First-principles data

Compound, Symmetry, System, Functional, Remark, Result, experiment
NbW, "R-3m, No. 166", -, DFT (PBE), -, DOS near E_F (about ±0.2 eV) 1.125 states/eV per atom, -
WTiSi2, "Pmm2, No. 25", +2% biaxial strain in the (001) plane, PET-MAD-S 1.6 (machine-learned potential), -, average volume per atom 14.7 Å3/atom, -
HfTiNiSi2, I-4m2, -, DFT (PBEsol), -, average volume per atom 15.0 Å3/atom, -
ordered Cd0.4Hg0.4Zn0.2Te, "R3m, No. 160", -, DFT (PBEsol), doubtful: the gap is so narrow that the bands may be crossed or inverted, calculated E_g^dir 0.032 eV, -
MnZn3, Pm-3m, -, r2SCAN meta-GGA, not the ground state, DOS near E_F (about ±0.2 eV) 0.477 states/eV per atom; average band velocity magnitude at E_F 6.816 10⁵ m/s; spin polarization around the Fermi energy -44.37 %; highest spin magnetic moment among all atomic sites 3.598 μB, "MnZn3 (α): ordered moment 2.5 μB (for Mn, neutron diffraction)"
TaLiS2, "P6_3/mmc, No. 194", -, PET-MAD-S 1.6 (machine-learned potential), -, lowest zone-center optical phonon frequency (negative if imaginary) -148.4 cm^-1, -
zinc-blende indium(III) nitride, -, -, GFN1-xTB (tight binding), -, G_Hill 30.51 GPa; Young's modulus (Voigt–Reuss–Hill average) 80.91 GPa; energy difference ΔE with respect to the wurtzite phase -9.45 meV/atom; VRH Poisson's ratio 0.326; empirically estimated Vickers hardness 4.606 GPa; polycrystalline longitudinal sound velocity 4.388 km/s, "InN (wurtzite, P63mc): Knoop hardness 1140 kgf/mm²"
CaZnO2, "P3m1, No. 156", "-4.5% biaxial strain in the (11-20) plane, other dimensions held", DFT-LDA, without LO-TO splitting, maximum zone-center phonon frequency (no LO-TO splitting) 597 cm^-1, -
orthorhombic barium hydride, -, +1.2% uniaxial strain along [100], DFT (PBEsol), -, static dielectric constant ε_0 10.6, -
GeSi5, I-4m2, -, GW (G0W0@PBE), -, calculated E_g^dir 1.102 eV, -
Ga4Sb3As, P-43m, -, DFT (PBEsol), doubtful, DOS near E_F (about ±0.2 eV) 0.042 states/eV per atom, -
CdPbBi2, "P-4m2, No. 115", at 2 GPa, PET-OMAD-S (machine-learned potential), -, average volume per atom 36.9 Å3/atom, -